Within DFT-r2SCAN, tetragonal Zr2Ni2InSb in No. 122 is found to have a B0 of 129 GPa.
Within DFT-r2SCAN, C15b YbCu4In is found to have a B0 of 108 GPa. As measured, it has a bulk modulus of 100 GPa (300 K).
Within r2SCAN+rVV10, orthorhombic In2CrSe4 in No. 74 is found to have a B0 of 62 GPa.
orthorhombic Cs2Mn3S4 in No. 72 was studied in r2SCAN+rVV10, where its B0 equals 32 GPa.